DFT results

Calculations on ZnSmCsTe₃ in Cmcm, No. 63 with DFT-HSE06 (remark: 4f levels left out) yield a theoretical minimum vertical gap between the valence and conduction bands of 2.07 eV, a theoretical energy gap including spin-orbit interaction of 1.80 eV and a theoretical minimum vertical band gap in the presence of SOC of 1.85 eV. Calculations on Sn₂K₂Si₂O₇ in P3̄m1, No. 164 with DFT-HSE06 yield a theoretical minimum vertical gap between the valence and conduction bands of 4.09 eV, a theoretical energy gap including spin-orbit interaction of 3.25 eV and a theoretical minimum vertical band gap in the presence of SOC of 3.98 eV. Calculations on TcCr₂AsO₆ in P1, No. 1 with DFT-HSE06 yield a theoretical minimum vertical gap between the valence and conduction bands of 2.03 eV. Calculations on AlCa₂O₃F in P4/nmm, No. 129 with DFT-HSE06 yield a theoretical minimum vertical gap between the valence and conduction bands of 6.40 eV and a theoretical energy gap including spin-orbit interaction of 5.43 eV. Calculations on GeOF₂ in P2₁, No. 4 with DFT-HSE06 yield a theoretical minimum vertical gap between the valence and conduction bands of 6.47 eV and a theoretical energy gap including spin-orbit interaction of 6.32 eV. With DFT-HSE06, we obtain for K2BaSnTe4 in I-42m a theoretical minimum vertical gap between the valence and conduction bands of 1.57 eV, a theoretical energy gap including spin-orbit interaction of 1.48 eV and a theoretical minimum vertical band gap in the presence of SOC of 1.52 eV. Calculations on KMg₆P₇O₂₄ in P2₁/m, No. 11 with DFT-r2SCAN yield a theoretical minimum vertical gap between the valence and conduction bands of 6.27 eV. With DFT-r2SCAN, we obtain for KBa2AcO4 in P2/m a theoretical minimum vertical gap between the valence and conduction bands of 2.24 eV and a theoretical energy gap including spin-orbit interaction of 2.17 eV. With DFT-HSE06, we obtain for Cs3PuBr7 in Cm a theoretical minimum vertical gap between the valence and conduction bands of 1.81 eV. With DFT-HSE06, we obtain for MnNiMgF₆ in P3̄1c, No. 163 a theoretical minimum vertical gap between the valence and conduction bands of 5.45 eV. With DFT-HSE06, we obtain for CsV(C₂O₄)₂·6H₂O in C2/m, No. 12 a theoretical minimum vertical gap between the valence and conduction bands of 3.80 eV. With r2SCAN+U, we obtain for Np₂NaKBr₈ in P1̄, No. 2 a theoretical minimum vertical gap between the valence and conduction bands of 2.59 eV and a theoretical energy gap including spin-orbit interaction of 2.37 eV. Calculations on CoCaSrF₆ in P3̄1c, No. 163 with DFT-HSE06 yield a theoretical minimum vertical gap between the valence and conduction bands of 5.26 eV. With DFT-HSE06, we obtain for InPb₂TlCl₈ in P2/m, No. 10 a theoretical minimum vertical gap between the valence and conduction bands of 3.41 eV, a theoretical energy gap including spin-orbit interaction of 3.03 eV and a theoretical minimum vertical band gap in the presence of SOC of 3.24 eV. With DFT-HSE06, we obtain for HgCu₂I₃Cl in Cm, No. 8 a theoretical minimum vertical gap between the valence and conduction bands of 1.47 eV, a theoretical energy gap including spin-orbit interaction of 1.31 eV and a theoretical minimum vertical band gap in the presence of SOC of 1.31 eV. Calculations on SrVP₂O₈ in P1̄, No. 2 with DFT-HSE06 yield a theoretical minimum vertical gap between the valence and conduction bands of 3.26 eV.